the second intermediate in the aqueous cleavage of the Si-O bond of Si(OSiH3)F2-OSiH3 (a cluster model of SiO2) by HF2⁻, 3 further explicit waters, etchant at 1 mol/L, associative path; at this point: adduct by ωB97M-V/SMD//B3LYP-D4 -> WBI of the Si–O bond to the leaving group 0.55, IAO partial charge of the central Si 1.97 e, partial charge on the leaving oxygen from intrinsic atomic orbital analysis -1.01 e
TS2 structure on the Si–O cleavage pathway of Si(OSiH3)F2-OSiH3 (a molecular model of SiO2) reacting with HF in water, 4 further explicit waters, etchant at 1 mol/L, associative path; at this point: Si-O forms by ωB97M-V/SMD//B3LYP-D4 -> WBI of the Si–O bond to the leaving group 0.63, IAO partial charge of the central Si 1.97 e, partial charge on the leaving oxygen from intrinsic atomic orbital analysis -1.00 e, WBI(Si–O, forming) 0.08
second transition state in the aqueous cleavage of the Si-O bond of Si(CH3)2(OH)-OSi(OH)3 (a cluster model of a low-k organosilicate) by OH⁻, 3 further explicit waters, etchant at 1 mol/L, associative path; at this point: Si-O breaks by ωB97M-V/SMD//B3LYP-D4 -> WBI of the Si–O bond to the leaving group 0.20, IAO partial charge of the central Si 1.69 e, partial charge on the leaving oxygen from intrinsic atomic orbital analysis -1.07 e
fourth intermediate in the aqueous cleavage of the Si-O bond of Si(CH2SiH3)(OH)2-OSiH3 (a cluster model of a low-k film or a silane's monolayer) by HF with H3O⁺, 3 further explicit waters, etchant at 1 mol/L, its parts already together, associative path; at this point: adduct by ωB97M-V/SMD//B3LYP-D4 -> WBI of the Si–O bond to the leaving group 0.32, IAO partial charge of the central Si 1.83 e, partial charge on the leaving oxygen from intrinsic atomic orbital analysis -0.85 e, new-bond Si–F Wiberg index 0.50
first intermediate in the aqueous cleavage of the Si-O bond of Si(OH)3-OH by HF with H3PO4, 3 further explicit waters, etchant at 1 mol/L, its parts already together, associative path; at this point: adduct by ωB97M-V/SMD//B3LYP-D4 -> WBI of the Si–O bond to the leaving group 0.66, IAO partial charge of the central Si 1.93 e, partial charge on the leaving oxygen from intrinsic atomic orbital analysis -0.88 e, new-bond Si–F Wiberg index 0.48
the first transition state in the aqueous cleavage of the Si-O bond of Si(OH)2F-OSiH3 (a cluster model of SiO2) by NH2O⁻, 3 further explicit waters, etchant at 1 mol/L, associative path; at this point: Si-O forms by ωB97M-V/SMD//B3LYP-D4 -> WBI of the Si–O bond to the leaving group 0.69, IAO partial charge of the central Si 1.93 e, partial charge on the leaving oxygen from intrinsic atomic orbital analysis -1.02 e, WBI(Si–O, forming) 0.22
first intermediate in the aqueous cleavage of the Si-O bond of Si(OSiH3)2F-OSiH3 (a cluster model of SiO2) by water (helped by H2PO4⁻), 3 further explicit waters, etchant at 1 mol/L, associative path; at this point: adduct by ωB97M-V/SMD//B3LYP-D4 -> WBI of the Si–O bond to the leaving group 0.66, IAO partial charge of the central Si 1.90 e, partial charge on the leaving oxygen from intrinsic atomic orbital analysis -1.00 e
the second intermediate in the aqueous cleavage of the Si-O bond of Si(OSiH3)2(OH)-OSiH3 (a cluster model of SiO2) by NH3, 3 further explicit waters, etchant at 1 mol/L, associative path; at this point: adduct by ωB97M-V/SMD//B3LYP-D4 -> WBI of the Si–O bond to the leaving group 0.58, IAO partial charge of the central Si 1.79 e, partial charge on the leaving oxygen from intrinsic atomic orbital analysis -1.02 e, new-bond Si–N Wiberg index 0.44